Computed values

We ran r2SCAN+rVV10 on Tl6Ti2O7 (C2/m) and found that its calculated band gap is 1.62 eV.
We ran r2SCAN+rVV10 on CdTeSe (P213) and found that its calculated band gap is 0.80 eV.
When SiB4Se4 (I-4, no. 82) is calculated with HSEsol, the calculated band gap is 1.92 eV.
When HfB2O5 (Pmn2_1, no. 31) is calculated with HSE, the calculated band gap is 5.92 eV.
When RuPS (P2_1/c, no. 14) is calculated with HSE, the calculated band gap is 2.16 eV.
When Be2In2Si2O7 (Pc) is calculated with HSE, the calculated band gap is 2.95 eV.
In the lab, GeSe3 (amorphous) shows an optical gap of 2.09 eV (film, PECVD, as-deposited, contains hydrogen, Tauc plot). We ran HSE06+D3 on GeSe3 (Pbcm, no. 57) and found that its calculated band gap is 1.38 eV.
We ran r²SCAN on CsAlSeS (Cc, no. 9) and found that its calculated band gap is 3.72 eV.
We ran HSE on LiBiO2 (P2_1/c, no. 14) and found that its calculated band gap is 3.36 eV.
We ran HSE on Y2Sc4Si6O21 (C2/m, no. 12) and found that its calculated band gap is 6.45 eV.
We ran HSE on Ag2SiTe3 (Cc, no. 9) and found that its calculated band gap is 1.00 eV.
When Li2V3Se4 (P-3m1) is calculated with HSE, the calculated band gap is 2.93 eV.
We ran r2SCAN+rVV10 on Cs3VTe3S (Pnma) and found that its calculated band gap is 1.15 eV.
We ran HSE06 with spin-orbit coupling on Rb2ZrAs2 (P-4m2, no. 115) and found that its calculated band gap is 1.12 eV.
We ran HSE on TlGa4Al3I16 (P1, no. 1) and found that its calculated band gap is 3.29 eV.
When AuInSiTe4 (C2, no. 5) is calculated with HSE, the calculated band gap is 1.14 eV.
We ran HSE06+D3 on In2GeTe (I-42d, no. 122) and found that its calculated band gap is 0.65 eV.
When Ca2Cu3Zn14 (R-3m, no. 166) is calculated with r²SCAN, the calculated band gap is 0.00 eV.
We ran HSE on Zn2AuInTe4 (I-42m, no. 121) and found that its calculated band gap is 1.01 eV.
When La4O4Se2S (Amm2, no. 38) is calculated with HSE, the calculated band gap is 2.53 eV.
When TiNbCN (R3m, no. 160) is calculated with r²SCAN, the calculated band gap is 0.00 eV.
When dreyerite (bismuth vanadate) is calculated with DD-RSH-CAM with spin-orbit coupling, the calculated band gap is 4.34 eV.
When PbPt3O7 (R-3) is calculated with r²SCAN, the calculated band gap is 1.67 eV.
We ran HSE on Pb2TiVO6 (I4mm, no. 107) and found that its calculated band gap is 3.33 eV.
When CuGaGeSiP4 (I-4, no. 82) is calculated with HSE, the calculated band gap is 1.55 eV.
When Rb6Cr7Te10 (Amm2, no. 38) is calculated with HSE, the calculated band gap is 1.57 eV.
When ordered Ba0.5Ca0.5N2 (C2/m, no. 12) is calculated with r²SCAN, the calculated band gap is 0.00 eV.
We ran GGA-PBEsol on MgNb6O16 (P1, no. 1) and found that its calculated band gap is 2.28 eV.
When half-Heusler MgNiBi (F-43m) is calculated with r2SCAN+rVV10, the calculated band gap is 0.00 eV.
We ran r2SCAN+U on Fe2VO5 (C2/c) and found that its calculated band gap is 1.33 eV.
We ran HSE on MgAlIrS4 (Imma, no. 74) and found that its calculated band gap is 2.46 eV.
We ran DD-r2SCANH on beryllium diphosphide (BeP2) (I4_1/a, no. 88) and found that its calculated band gap is 1.66 eV.